Q: What does ωB97M(2) with measured sublimation enthalpies and rev-vdW-DF2's formation energy of the solid give for the reaction Ni(EtCp)2(g) + 3 AlH3(N(CH3)3)(g) → NiAl3(s) + 2 EtCpH(g) + 3 N(CH3)3(g) + 7/2 H2(g) (EtCpH: 1-ethylcyclopentadiene) (remark: the same calculation in ωB97M-V missed its lab check)?
A: The reaction enthalpy at 298 K is -0.94 eV.

Task: estimate the r2SCAN meta-GGA result for a Ga atom (bonded to 4 O; 2.48 Å from the defect) at interstitial H (charge +1; as a hydroxyl; nearest metals Ga at 2.4 Å, Zn at 2.5 Å, Ga at 2.5 Å, Ga at 2.6 Å and Zn at 3.3 Å) in a-Ga-Zn-O (cation ratio Ga:Zn = 2:1) (remark: not checked against measurements; a learned potential made the glass; without the cell's charged background, about 0.2 eV higher per unit of positive charge; with the core hole its sign may differ).
Answer: initial-state Ga 1s binding-energy shift (relative to its element's mean in the defect-free film) 0.14 eV and initial-state Ga 1s binding-energy shift (relative to the same atom without the defect) 0.21 eV

Q: What does DFT (PBEsol) give for the band of the symmetric C-H stretch of CH3 bonded to N (mixed with the C-H stretch of CH2 bonded to C and N; one mode per cell) at the reacting site before the step N-Hf(NH2)(NEtMe)2* + NH3 → N-Hf(NH2)2(NEtMe)* + HNEtMe (earlier: Hf(NEtMe)4 binds at N-H and loses NEtMe as HNEtMe, then NH3 replaces the grafted group's NEtMe with NH2, releasing HNEtMe) on β-Si3N4(0001) with 6.0 NH2 and 6.0 NH per nm² (1.5 nm² cell) (remark: not checked against measurements; rough, from few k-points)?
A: The infrared intensity (per cell, summed over both in-plane directions) is 2.2 km/mol.

Task: estimate the HSE06 on r2SCAN+rVV10 geometries result for a rock-salt MgO supercell with 2 of its 16 Mg atoms replaced by Cd (one quasi-random cell, stress-free, space group Fmmm) (remark: not checked against measurements).
Answer: theoretical band gap 5.15 eV

Q: What does rev-vdW-DF2 give for the band of the O-C stretch of CH3 bonded to O (one mode per cell) at the reacting site after the step O-HfCl3* + MeOH → O-HfCl2(OMe)* + HCl (earlier: HfCl4 binds at O-H and loses Cl as HCl) on hydroxylated (101) face of α-cristobalite SiO<sub>2</sub> with 4.9 OH nm⁻² present as single silanols (1.6 nm² cell) (remark: the product may have lower forms)?
A: The mean length of the stretching bonds is 1.426 Å.

Task: estimate the DD-RSH-CAM result for an oxygen interstitial (O<sub>i</sub>) in Bi<sub>3</sub>SbTe<sub>6</sub> in R-3m, rhombohedral (an ordered alloy) (remark: a charge may not be stable; a lower state may be missing; this method missed its lab check).
Answer: highest stable charge 0.00 e and lowest stable charge -2 e

Q: What does BEEF-vdW on rescaled rev-vdW-DF2 geometries give for a single Ru-on-Al antisite defect 4.2 Å under the RuAl(110) surface with Al/Ru termination (remark: the same calculation in rev-vdW-DF2 missed its lab check on pure metals; magnetic, but relaxed without spin)?
A: The substitution energy (Ru taken from solid Ru, Al returned to solid Al) is 2.20 eV.

Task: estimate the LAK on r2SCAN+rVV10 geometries result for Hf-substituted 2H-MoS<sub>2</sub> (P63/mmc, 4.17% of Mo replaced, N_Hf = 7.7×10²⁰ cm⁻³) (bulk layered crystal, periodic array of neutral dopants, at the undoped r2SCAN+rVV10 lattice, no spin-orbit coupling) (remark: not checked against measurements; its carriers just fill a band of the ordered array, and might be free in a random alloy).
Answer: theoretical change in the band gap on doping (between the host-like band edges) -0.082 eV

Task: estimate the HSE06 hybrid DFT result for interstitial H near the interface of amorphous Al2O3 on amorphous SiO2 (4.7 Å into the amorphous SiO2 from interface 1, bonded to 1 O at charge +1, bonded to 1 Si at charge -1, Fermi level at the VBM of amorphous Al2O3, against H2 molecules) (remark: one site in one model; includes a wider rearrangement of the stack; not checked against measurements).
Answer: formation energy (charge +1) -3.00 eV

Task: estimate the HSE06 hybrid DFT result for a vacancy–nitrogen defect pair (V<sub>Ga</sub>–N<sub>O</sub>) in beta-Ga<sub>2</sub>O<sub>3</sub> (on the Ga site with 4 O neighbours at a mean 1.84 Å and the O site with 3 Ga neighbours at a mean 1.87 Å, net spin 0 μB at charge +2 and 1 μB at charge +1) (remark: one charge is never the lowest (negative U); the same atoms are lower as another defect; it has rearranged away from the named sites; the host also self-traps holes; such values missed their lab check).
Answer: emission width at 0 K (hole capture at charge +1) 0.62 eV

Q: What does HSE06 hybrid DFT give for Sb on Si's site near the interface of SiO2 on Si(001) (model 3) (1.2 Å into the amorphous SiO2 from interface 2, at a site bonded to 4 O) (remark: one site in one model)?
A: The net spin moment (charge state -1) is 0.00 μB, the length of the Sb atom's shortest bond, to O (charge state -1) is 1.961 Å and the intrinsic atomic orbital (IAO) charge of the Sb atom (charge state -1) is 1.52 e.

Task: estimate the r2SCAN+rVV10//rev-vdW-DF2 result for the reaction HCOOH* → HCO* + OH* on Ru(0001) precovered with 1.3 chd per nm² (1.59 nm² cell, chd: 1,3-cyclohexadiene) (remark: the same calculation in rev-vdW-DF2 missed its lab check on clean surfaces' barriers; the search may have missed a lower arrangement of the layer; any barrier to entering the layer is left out).
Answer: energy of the transition state relative to the gas-phase reactant -0.79 eV

Q: What does PBEsol on HSE06 geometries give for F on O's site next to interstitial H in cubic Y2O3 in Ia-3 (charge -1, spin 1/2, about C1 symmetry, nucleus: Y with 6 O at 2.24 to 2.38 Å, 3.66 Å from the atom with the most spin) (remark: hardly checked against measurements for such a metal; the orbital term is left out, and may be large; the isotropic part lacks core polarization)?
A: The isotropic ⁸⁹Y hyperfine coupling a is -24.7 MHz and the axial ⁸⁹Y hyperfine coupling b (A∥ = a + 2b) is -2.84 MHz.

Q: What does r2SCAN+rVV10 on r2SCAN geometries give for amorphous SiO<sub>2</sub> (densified) containing one interstitial Co atom (charge 0, mean over cells) (remark: not checked against measurements; the glass is a bond-switching model; an electronic state is unsure)?
A: The barrier to migrate 10 Å from its lowest site is 1.74 eV.

Task: estimate the DFT (PBEsol) result for Zn at the coincidence interface of Rh(111) with TiN(001) (one solute atom per 1.00 nm², matched at 16:11 surface cells, rotated by 4.3°, TiN strained by 2.4% and -0.8%) (remark: not checked against measurements; an idealized interface, with no sites tried inside the TiN).
Answer: segregation energy from a substitutional site in bulk Rh (negative if bound) (most stable site) -0.23 eV

Q: What does DD-r2SCAN give for a nitrogen dopant on an oxygen site (N<sub>O</sub>) in zircon (ZrSiO<sub>4</sub>) (net spin 1 μB at charge 0 and 0 μB at charge -1) (remark: such values missed their lab check)?
A: The emission width at 0 K (electron capture at charge 0) is 0.62 eV and the emission width at 0 K (hole capture at charge -1) is 0.64 eV.

Task: estimate the r2SCAN meta-GGA result for a pair of substitutional Zn and F atoms on the Cu sublattice of Cu in Fm-3m, cubic (108-site supercell, 2.35 Å apart, on lattice sites 2.53 Å apart, sharing 3 host neighbours).
Answer: shortest F-Cu distance 2.26 Å and displacement of F off the lattice site 0.40 Å

Task: estimate the DFT-LDA result for an α-In2Se3-type monolayer of Ga2Se3 (at +2% biaxial strain, in a form with both metals fourfold, on the polar form's lattice) (remark: not checked against measurements).
Answer: energy relative to the polar form 64.95 meV per 5-atom cell

Q: What does rev-vdW-DF2 give for the reaction Al(CH3)3* → Al(CH3)2* + CH3* on Al/Sc-terminated Al3Sc(111) precovered with 2.5 Me-amd per nm² (2.03 nm² cell, Me-amd: N,N'-dimethylacetamidinate) (remark: this method missed its lab check on clean surfaces' barriers; the barrier may be too high, as the path starts above the reactants' lowest state; the surface itself rearranges; the layer rearranges into a higher form than its reference, and a lower one may exist; the clean surface's cell may differ in width)?
A: The energy of the transition state less that on the clean surface, both relative to the gas is 0.54 eV.

Q: What does HISS give for Fe on B's site in BN in F-43m (net spin 4 μB at charge +1 and 5 μB at charge 0, in a metastable form at charge +1) (remark: a lower electronic state was found; from an extrapolated curve; such barriers missed their lab check, and real ones can be far lower)?
A: The classical capture barrier from the configuration-coordinate curves (hole capture at charge 0) is 0.01 eV.

Q: What does r2SCAN meta-GGA give for Al<sub>0.75</sub>Sc<sub>0.25</sub>N (wurtzite), Mg content 2.08% and Hf content 2.08% of cation sites (stress-free, one quasi-random Al34Sc12HfMgN48 cell, uniform polarization reversal through the layered hexagonal structure) (remark: not checked against measurements)?
A: The switching barrier is 116.6 meV per formula unit, the energy of the reversed state relative to the start, with the dopants left in place is 6.9 meV per formula unit and the spontaneous polarization (half the charge switched along c) is 115.3 μC/cm².

Task: estimate the r2SCAN+rVV10//rev-vdW-DF2 result for the reaction AlH(CH3)2* → AlH(CH3)* + CH3* on Al/Ir-terminated IrAl(110) precovered with 15.6 Ir per nm² (1.02 nm² cell) (remark: this method puts whole depositions too far uphill; a bond is so stretched that an adsorbate may be little more than its pieces; a pose with a barely broken bond is lower; an adsorbed state may be short-lived; it may split as it lands).
Answer: reaction energy (each species adsorbed separately) -0.68 eV

Q: What does HSE06 hybrid DFT give for interstitial Co in Al4Sb3As in P-43m (an ordered alloy) (remark: a lower state may be missing; spin-orbit coupling matters here, and is left out; a less sure level; less sure for a partly filled d or f shell; this method missed its lab check)?
A: The transition level above valence band (+1/0) is 1.36 eV and the transition level below conduction band (+1/0) is 0.06 eV.

Task: estimate the DD-PBE0 on HSE06 geometries result for a fluorine–fluorine defect pair (F<sub>O</sub>–F<sub>O</sub>) in theta-Al<sub>2</sub>O<sub>3</sub> (charge -1, spin 1/2, on the O site with 3 Al at a mean 1.83 Å and the O site with 3 Al at a mean 1.79 Å, about C1 symmetry, nucleus: F with 2 Al at 1.81 to 1.82 Å, part of the defect, 3.0 Å from the atom with the most spin).
Answer: isotropic ¹⁹F hyperfine coupling a 32.6 MHz, axial ¹⁹F hyperfine coupling b (A∥ = a + 2b) 6.03 MHz and net spin on the atom (in its Voronoi cell) 0.011 electrons

Task: estimate the ωB97X-D3(BJ) result for gaseous RuH(SiCl3)(tmm)(CO)2 (tmm: trimethylenemethane) (remark: a species has a lower, rearranged form).
Answer: dipole moment 4.48 D

Q: What does LAK on r2SCAN geometries give for an O atom (neighbours Ga at 1.82 Å (which has 4 O), Ga at 1.88 Å (4 O), In at 2.23 Å (6 O); 1.76 Å from the defect) at an O vacancy (charge +2; the missing O was bonded to 1 In and 2 Ga; nearest metals Ga at 1.9 Å, Ga at 2.3 Å, In at 2.5 Å, In at 3.0 Å and Ga at 3.2 Å) in a-In–Ga–Zn–O with cation ratio In:Ga:Zn = 2:3:1 (remark: such values missed their lab check; a learned potential made the glass)?
A: The quadrupole coupling C_Q of ¹⁷O is 5.12 MHz and the field-gradient asymmetry η is 0.49.

Task: estimate the PBEsol on r2SCAN geometries result for a nickel dopant on a nitrogen site (Ni<sub>N</sub>) in Ta<sub>4</sub>N<sub>3</sub> in I4/mmm, tetragonal (vacancy-ordered rock-salt structure, the lowest of the inequivalent sites) (remark: not checked against measurements).
Answer: solution energy (against bulk Ni and N2) 4.95 eV

Task: estimate the transition-state theory with Eckart tunneling on ωB97M-V//ωB97X-D3(BJ) result for the gas-phase protolysis Al(CH3)3 + (CH3)2NNH2 → Al(CH3N(CH3)NH)(CH3)2 + CH4 (remark: this method missed its lab check on rates).
Answer: log10 of the reaction probability per collision (100 °C, high-pressure limit) -7.5, log10 of the reaction probability per collision (200 °C, high-pressure limit) -7.2, log10 of the reaction probability per collision (300 °C, high-pressure limit) -7.0 and log10 of the reaction probability per collision (400 °C, high-pressure limit) -6.8

Q: What does harmonic transition-state theory on rev-vdW-DF2 give for the reaction Ti(CH3)Cl3* → TiCl3* + CH3* on Al-terminated Al3Ti(110) precovered with 17.1 H per nm² (1.4 nm² cell) (remark: this method missed its lab check on clean surfaces' barriers; the saddle has no imaginary mode on a rigid slab; the layer rearranges into a higher form than its reference, and a lower one may exist; the search may have missed a lower arrangement of the layer; may be too fast, as any rise to the separated fragments isn't counted)?
A: The log10 of the forward rate constant in s⁻¹ (200 °C) is 10.0, the log10 of the forward rate constant in s⁻¹ (300 °C) is 10.4 and the log10 of the forward rate constant in s⁻¹ (400 °C) is 10.6.

Task: estimate the optB88-vdW//rev-vdW-DF2 result for the reaction MoI4* + Si* → MoI3* + SiI* on Si-terminated Mo3Si(110) precovered with 8.9 Si per nm² (1.35 nm² cell) (remark: the same calculation in rev-vdW-DF2 missed its lab check on clean surfaces' barriers; the clean surface's value is doubtful).
Answer: energy of the transition state less that on the clean surface, both relative to the gas 1.59 eV

Q: What does LC-ωPBE-D3(BJ)/SMD//B3LYP-D4 give for the aqueous oxidation of the Si-H bond of Si(OH)3-H by H2SO5 (3 further explicit waters, etchant at 1 mol/L, its parts already together, multistep oxidation) (remark: this method missed its lab check)?
A: The Gibbs energy barrier at 25 °C (largest rise from the reactants or any minimum reached first) is 111.7 kJ/mol and the log10 of the Eyring rate per bond in s⁻¹ (25 °C, 1 mol/L of preassociated etchant) is -6.8.

Q: What does r2SCAN meta-GGA give for a free-standing 1.66 nm diameter [10-10] nanowire of MoP in P-6m2 (84 atoms per repeat, as Mo42P42, 300 K, current along the wire) (remark: not checked against measurements; magnetic here, unlike the bulk, perhaps spuriously; functionals differ widely on its moments)?
A: The ballistic conductance (Fermi level shifted by -0.2 eV) is 6.55 G₀, the ballistic conductance (Fermi level shifted by -0.1 eV) is 4.90 G₀, the ballistic conductance (Fermi level shifted by +0.1 eV) is 3.16 G₀ and the ballistic conductance (Fermi level shifted by +0.2 eV) is 3.42 G₀.